First-principles data

We ran HSE06 on r2SCAN geometries on an In atom (bonded to 5 O at 2.09 to 2.21 Å) in amorphous indium-gallium oxide (2:1 In:Ga) (defect-free, quenched sample 7) (remark: such values missed their lab check, which had only other elements; a learned potential made the glass; the sign means little, as η is near 1) and found that its C_Q(¹¹⁵In) is -218 MHz.
When an In atom (bonded to 5 O; 3.52 Å from the defect) at interstitial H (charge -1; as H on metal; nearest metals In at 1.8 Å, In at 2.1 Å, In at 2.3 Å, In at 2.8 Å and In at 3.5 Å) in amorphous indium-gallium oxide (3:1 In:Ga) is calculated with r2SCAN (remark: such values missed their lab check, which had only other elements; a learned potential made the glass; usually not the lowest form at this charge), the C_Q(¹¹⁵In) is 238 MHz and the asymmetry parameter η of the electric field gradient tensor is 0.17.
We ran r2SCAN on an In atom (bonded to 5 O; 3.52 Å from the defect) at an O vacancy (charge +2; the missing O was bonded to 2 In and 2 Zn; nearest metals Zn at 2.1 Å, In at 2.4 Å, Zn at 2.5 Å, In at 2.7 Å and In at 3.2 Å) in amorphous indium-zinc oxide (2:1 In:Zn) (remark: such values missed their lab check, which had only other elements; a learned potential made the glass) and found that its C_Q(¹¹⁵In) is 203 MHz and its asymmetry parameter η of the electric field gradient tensor is 0.85.
When an In atom (bonded to 5 O at 2.06 to 2.23 Å) in non-crystalline In–Ga–Zn oxide with [In]:[Ga]:[Zn] = 3:1:1 (defect-free, quenched sample 8) is calculated with r2SCAN (remark: such values missed their lab check, which had only other elements; a learned potential made the glass), the C_Q(¹¹⁵In) is 226 MHz and the asymmetry parameter η of the electric field gradient tensor is 0.19.